Within GGA-PBEsol, interstitial H at the Σ3 (112)[1-10] symmetric tilt grain boundary in fluorite CoSi2 (0.96 solute atoms per nm²) (remark: not checked against measurements) is found to have a segregation energy from the same sort of site in bulk CoSi2 (negative if bound) at the most stable site of -0.44 eV.